Calculated properties

formula	case	method	remark	adsorption energy before reaction (negative if bound) [eV]
amorphous SiO₂ surface with 4.1 fluorine atoms per square nanometer	etch step (*O)SiF3 + ClF3(g) → *OClF2 + SiF4(g) (ClF3 breaking the last Si-O back bond; once the site has reacted with 1 HF), initial coordination shell of the reacting Si: 3 F at 1.56, 1.57 and 1.57 Å plus 1 O at 1.61 Å, scissile bond 1.61 Å, supercell area 1.45 nm²	HSE06-D3(BJ)//r2SCAN+rVV10 with a ωB97M-V cluster correction	not checked against measurements; one patch of a glass that a learned potential made; one site of one small amorphous model; the surface is metastable, as it has a lower form	-0.19